DFT results

aqueous [Sb(OH)4]⁻, seesaw, singlet by B3LYP-D4/C-PCM with no outer waters -> shortest bond length from Sb to hydroxide 2.046 Å, longest bond length from Sb to hydroxide 2.206 Å